DFT results

Crystal  Symmetry  Case  Theory  Remark  Result
Ni6Zn2N  Fm-3m  (111) surface, 16.6 Å film  DFT-HSE06  -  electron work function 5.23 eV
Bi2Te3-type In$_{2}$Te$_{3}$  -  Ta$_{In}$ defect, 7.14% Ta substitution  DFT-HSE06  -  mean density of states in a window of roughly ±0.4 eV centred on E$_{F}$ 0.158 states/eV per atom
Ag$_{3}$TiF$_{7}$ (silver titanium fluoride)  R3m  Bi$_{Ti}$ defect, substituted fraction x = 1/4  EV93  -  total spin magnetic moment of the cell 0.996 Bohr magnetons; max. atomic spin moment m$_{s}$ 0.119 Bohr magnetons
In$_{2}$ZrTe$_{3}$ (indium zirconium telluride)  C2/m  -  DFT-r2SCAN  -  calculated band-gap energy 0.00 eV
Na2LiCoH6  P-3m1  neutral Li-on-Co antisite, 60-atom cell, from the pure elements  DFT-PBEsol  -  formation energy E$_{f}$ 4.82 eV
NbW$_{3}$Se$_{7}$Te  P3m1  neutral V$_{Se}$ defect (site 3 of 7), 48-atom supercell, referenced to the pure elements  optB86b-vdW  doubtful: it includes the strain energy of another functional's geometry  formation energy E$_{f}$ 3.46 eV
Nb$_{6}$O (niobium oxide)  C2/m  neutral V$_{Nb}$ defect (site 2 of 2), 28-atom supercell  r²SCAN+SOC  -  mean density of states in a window of roughly ±0.4 eV centred on E$_{F}$ 0.721 states/eV per atom
Sc6TaO12  R-3  (10-11) surface, 11.8 Å film  DFT-PBEsol  -  calculated band-gap energy 0.00 eV
Ti$_{2}$FeCoSb$_{2}$ (titanium iron cobalt antimonide)  R3m  (11-20) slab, 8.2 Å slab  DFT-PBEsol  -  mean density of states in a window of roughly ±0.2 eV centred on E$_{F}$ 0.709 states/eV per atom; spin polarisation of the electronic states near the Fermi level -26.24 %; max. atomic spin moment m$_{s}$ 1.587 Bohr magnetons
Ga$_{2}$Al$_{5}$As$_{7}$ (gallium aluminum arsenide)  Imm2  neutral Al$_{i}$ defect, 28-atom supercell, referenced to the pure elements  DFT (LDA)  doubtful: it includes the strain energy of another functional's geometry  formation energy E$_{f}$ 2.76 eV
HfNi2Ga  Fm-3m  (110) surface, 8.5 Å film  r²SCAN+rVV10  doubtful: it includes the strain energy of another functional's geometry  surface energy σ 2.09 J/m2
Ir$_{3}$Si (iridium silicide)  I4/mcm  Pd$_{Ir}$ defect (13-fold site), substituted fraction x = 1/24  DFT-r2SCAN  -  a 5.245 Å; lattice parameter c 7.983 Å; mean dopant-site bond length (CN = 13) 2.745 Å; per-atom volume change ΔV/V$_{0}$ 0.119 %
Nb-Co-Sn compound Nb$_{2}$Co$_{3}$Sn  P6$_{3}$/mmc  (10-10) slab, 8.6 Å slab  DFT (LDA)  -  calculated band-gap energy 0.00 eV
Rh-Al compound RhAl$_{2}$  Fm-3m  -  rSCAN  -  mean density of states in a window of roughly ±0.4 eV centred on E$_{F}$ 0.433 states/eV per atom
Ga2Te5  I4/m  Ru substituting for Ga, 1 in 8  DFT (LDA)  doubtful: it includes the strain energy of another functional's geometry  substitutional energy 2.38 eV
Eu2MgZnAl6  C222  -  DFT-PBEsol  -  mean density of states in a window of roughly ±0.4 eV centred on E$_{F}$ 1.403 states/eV per atom; spin polarisation of the electronic states near the Fermi level 80.30 %; VRH shear modulus G 40.20 GPa; Young's modulus (Voigt–Reuss–Hill average) 98.59 GPa; highest Γ-point phonon frequency of the simulation cell 400.8 1/cm; max. atomic spin moment m$_{s}$ 6.792 Bohr magnetons